bare Si(100) p(2x2) slab with tilted dimers, one impact of a neutral 50 eV Ar atom, incident at 30° from the normal, on a line that passes 0.40 Å from Si 0.7 Å below the top and 1.33 Å from Si 1.4 Å below the top, slab at 0 K, depths below the host's highest atom, negative above it by r2SCAN molecular dynamics (remark: one trajectory, not a mean) → potential energy gain after 23.2 fs 20.62 eV, potential energy gain after 30 fs 6.75 eV, potential energy gain after 73.4 fs 18.84 eV, potential energy gain after 121.5 fs 25.61 eV, potential energy gain after 156 fs 22.96 eV, potential energy gain after 201.6 fs 18.95 eV
bare W(100), one impact of a neutral 8 eV He atom, incident along the normal, on a line that passes 1.18 Å from W at the top and 1.79 Å from W at the top, slab at 0 K, depths below the host's highest atom, negative above it by r2SCAN molecular dynamics (remark: one trajectory, not a mean) → potential energy gain after 0.7 fs 0.05 eV, potential energy gain after 4 fs 0.18 eV, potential energy gain after 7.4 fs 0.50 eV, potential energy gain after 10.8 fs 1.45 eV, potential energy gain after 14.9 fs 4.87 eV, potential energy gain after 20.1 fs 4.73 eV
clean Pt(111) surface, one impact of a neutral 6.8 eV Xe atom, angle to normal: 30°, impact parameters: 1.53 Å and 1.72 Å (two top-layer Pt atoms), slab temperature: 0 K, depth origin: topmost host atom, positive downward by r2SCAN molecular dynamics (remark: one trajectory, not a mean) → potential energy gain after 122.6 fs 2.34 eV, potential energy gain after 158.6 fs 2.40 eV, potential energy gain after 218.6 fs 2.43 eV, potential energy gain after 248.6 fs 2.42 eV, potential energy gain after 278.6 fs 2.27 eV, potential energy gain after 338.6 fs 1.37 eV